First-principles data

compound & symmetry & theory & calculated energy gap [eV] \\
\hline
AgIn$_{2}$AsS$_{2}$ & #8 & HSE06 & 0.9 \\